Simulation summary

Al2 Co1 Ni3 (P4mm)
functional: LDA
D(E) averaged from about 0.4 eV below to about 0.4 eV above E_F: 1.190 states/eV per atom
maximum site-projected spin moment: 0.000 μ_B

Fe2 Mn1 Ni5 Pt2 (C2/m)
functional: WC
D(E) averaged from about 0.4 eV below to about 0.4 eV above E_F: 0.882 states/eV per atom
spin polarization ratio near the Fermi energy: -41.89 %
maximum site-projected spin moment: 3.499 μ_B

S2 Se1 Sn2 Te1 (Pmc2_1)
functional: r²SCAN+D3(BJ)
D(E) averaged from about 0.4 eV below to about 0.4 eV above E_F: 0.115 states/eV per atom
mixing enthalpy with respect to Pmc21 SnSSe and Pmc21 SnSTe: 12.81 meV atom⁻¹

Fe1 Nb2 S3 Te3 (Cm)
functional: rVV10
D(E) averaged from about 0.4 eV below to about 0.4 eV above E_F: 0.519 states/eV per atom
spin polarization ratio near the Fermi energy: -39.85 %
maximum site-projected spin moment: 2.196 μ_B

B1 Mg1 Rh3 (C2), Zn replacing Mg, 1 of 6 replaced
functional: HSE06
D(E) averaged from about 0.4 eV below to about 0.4 eV above E_F: 0.506 states/eV per atom

Al3 Ba1 Zn1 (I4mm), Ge replacing Al (5-fold site), 1 of 15 replaced
functional: r2SCAN
D(E) averaged from about 0.4 eV below to about 0.4 eV above E_F: 0.307 states/eV per atom

Nb8CN3 (P-3m1)
functional: r2SCAN
D(E) averaged from about 0.4 eV below to about 0.4 eV above E_F: 0.415 states/eV per atom

Al1 Hf1 Pd5 (P4/mmm)
functional: HISS
remark: doubtful
D(E) averaged from about 0.4 eV below to about 0.4 eV above E_F: 0.141 states/eV per atom

MoCu3Se4 (P-43m), Cl substituting for Se, 1 in 16
functional: LDA
D(E) averaged from about 0.4 eV below to about 0.4 eV above E_F: 0.733 states/eV per atom

Ca1 Ga2 Pd1 Pt1 (P4/nmm), neutral Ga antisite on the Pd site, cell size N_atoms = 30
functional: PBEsol
D(E) averaged from about 0.4 eV below to about 0.4 eV above E_F: 0.473 states/eV per atom

C8 Ta5 Ti3 (C222)
functional: OFR2
D(E) averaged from about 0.4 eV below to about 0.4 eV above E_F: 0.303 states/eV per atom

L12 TiRh3, Cu replacing Rh, 4.17% Cu-doped
functional: PBEsol
D(E) averaged from about 0.4 eV below to about 0.4 eV above E_F: 0.865 states/eV per atom

Cu3 La2 Si1 (P6_3/mmc)
functional: r²SCAN+rVV10
D(E) averaged from about 0.4 eV below to about 0.4 eV above E_F: 0.394 states/eV per atom

Ru3 Ta1 (C2/m), neutral vacant Ru site (site 3 of 3), cell size N_atoms = 32
functional: PBEsol
D(E) averaged from about 0.4 eV below to about 0.4 eV above E_F: 1.065 states/eV per atom

Ir3 Ru3 V2 (P-6m2)
functional: optB88-vdW
D(E) averaged from about 0.4 eV below to about 0.4 eV above E_F: 1.058 states/eV per atom

Ag3 Ba1 In4 (P4/mmm), Rb replacing Ba, 1 of 4 replaced
functional: WC
D(E) averaged from about 0.4 eV below to about 0.4 eV above E_F: 0.425 states/eV per atom

Hf1 Se8 Te2 Ti4 (P-3m1)
functional: r²SCAN-L
D(E) averaged from about 0.4 eV below to about 0.4 eV above E_F: 0.409 states/eV per atom

Ti5Ni7 (P-3m1), Al substituting for Ni (12-fold site), 1 in 21
functional: HSE06
D(E) averaged from about 0.4 eV below to about 0.4 eV above E_F: 0.747 states/eV per atom

Nb6 Ta1 Ti1 (Amm2), Zr replacing Nb (site 2 of 4), 1 of 24 replaced
functional: r²SCAN+rVV10
D(E) averaged from about 0.4 eV below to about 0.4 eV above E_F: 1.373 states/eV per atom

Nb1 Pt3 (I4/mmm), Pd replacing Pt (site 1 of 2), 6.67% Pd-doped
functional: PBEsol
D(E) averaged from about 0.4 eV below to about 0.4 eV above E_F: 0.544 states/eV per atom

Pt2 S3 Se5 Ti2 (Pm), neutral vacant S site (site 2 of 3), cell size N_atoms = 24
functional: r²SCAN+D3(BJ)-ATM+SOC
D(E) averaged from about 0.4 eV below to about 0.4 eV above E_F: 0.312 states/eV per atom

La4 Pt3 Zn1 (Pmm2), Cd replacing Zn, 1 of 4 replaced
functional: r2SCAN
D(E) averaged from about 0.4 eV below to about 0.4 eV above E_F: 0.772 states/eV per atom

Ti2PdIn (P4/mmm)
functional: r²SCAN+SOC
D(E) averaged from about 0.4 eV below to about 0.4 eV above E_F: 1.105 states/eV per atom

B6 Ca1 W2 (Immm), neutral N interstitial, cell size N_atoms = 27
functional: r²SCAN+rVV10
D(E) averaged from about 0.4 eV below to about 0.4 eV above E_F: 0.253 states/eV per atom